First-principles data

cubic ordered PbSn$_{0.75}$Ge$_{0.25}$ (#215) by PBEsol → density of states within about 0.2 eV of the Fermi level 0.186 states/eV per atom
orthorhombic Fe$_3$Mn$_2$ (#69), -1.2% equibiaxial strain in (001) by PBEsol → density of states within about 0.2 eV of the Fermi level 1.272 states/eV per atom, spin polarisation near the Fermi level 41.97 %, largest spin moment on one atom 2.005 μB, energy relative to the unstrained cell 4.714 meV/atom, mean in-plane stress, positive in tension -6.262 GPa
tetragonal CdPbS$_2$ (#123), in the unit cell of SnCdS$_2$ by LDA (VWN) → density of states within about 0.2 eV of the Fermi level 0.151 states/eV per atom, mean Fermi velocity 6.371 10⁵ m/s
hexagonal MoN$_2$Ta (#187), P = 6 GPa by PBE → density of states within about 0.2 eV of the Fermi level 0.394 states/eV per atom
1T-niobium(IV) selenide (#164), in the unit cell of CrSe$_2$ by PBE → density of states within about 0.2 eV of the Fermi level 0.717 states/eV per atom, mean Fermi velocity 3.959 10⁵ m/s
orthorhombic ordered Ta$_{0.75}$Nb$_{0.25}$Ru (#47) by PBE → density of states within about 0.2 eV of the Fermi level 0.863 states/eV per atom
tetragonal AuInP$_2$ (#115) by PW91 → density of states within about 0.2 eV of the Fermi level 0.228 states/eV per atom, mean Fermi velocity 6.136 10⁵ m/s
rhombohedral CSiSn$_2$ (#160), P = 2 GPa by rev-vdW-DF2 → density of states within about 0.2 eV of the Fermi level 0.386 states/eV per atom, mean Fermi velocity 7.310 10⁵ m/s
rhombohedral Ga$_2$NP (#166) by rev-vdW-DF2 → density of states within about 0.2 eV of the Fermi level 0.289 states/eV per atom, mean Fermi velocity 8.443 10⁵ m/s
tetragonal MoS$_5$Zr (#107), P = 4 GPa by PBEsol → density of states within about 0.2 eV of the Fermi level 0.442 states/eV per atom
trigonal SSe$_3$SnV (#156), in the unit cell of VPtSSe$_3$ by rev-vdW-DF2 → density of states within about 0.2 eV of the Fermi level 0.508 states/eV per atom, spin polarisation near the Fermi level 73.85 %, largest spin moment on one atom 1.309 μB
AgNO3 (R-3c) by r²SCAN → density of states within about 0.2 eV of the Fermi level 1.042 states/eV per atom
hexagonal Ge$_2$Pd$_6$Si (#189) by PBE → density of states within about 0.2 eV of the Fermi level 0.259 states/eV per atom
B2 YRh (Pm-3m), at 2 GPa by revPBE (remark: doubtful) → density of states within about 0.2 eV of the Fermi level 0.535 states/eV per atom, mean Fermi velocity 4.889 10⁵ m/s
hexagonal C$_2$MoSi (#186), -1% equibiaxial strain in (0001) by PBEsol → density of states within about 0.2 eV of the Fermi level 0.376 states/eV per atom, energy relative to the unstrained cell 3.457 meV/atom, mean in-plane stress, positive in tension -4.676 GPa
β-quicksilver (#139) by LDA+SOC → density of states within about 0.2 eV of the Fermi level 0.238 states/eV per atom, mean Fermi velocity 11.35 10⁵ m/s